Computed values

GGA-PBEsol gives In₄N₃Cl₃ (space group Cm) (+1% equibiaxial strain in (001)) an energy relative to the unstrained cell of 0.936 meV/atom and a mean in-plane stress, positive in tension of 0.798 GPa. r²SCAN gives wurtzite GaSb (ε = -1.5% along [112̄0], all other strain components zero) an energy relative to the unstrained cell of 2.484 meV/atom and a uniaxial stress, positive in tension of -1.613 GPa. optB88-vdW gives AlNbTe4 (space group I222) (+2.25% shear strain between [010] and [001]) an energy relative to the unstrained cell of 0.430 meV/atom and a shear stress of 0.169 GPa. MACE-MPA-0 (machine-learned potential) predicts that a two-dimensional crystal of PtTaS₃Se (strained -2% along both in-plane axes) has an energy relative to the unstrained cell of 10.09 meV/atom and a mean in-plane stress, positive in tension of -2.413 N/m.